Calculated properties

[DFT (PBEsol)] Pd5TiSi (P4/mmm): resistivity at 300 K of a square wire 8 nm wide = 59.5 μΩ cm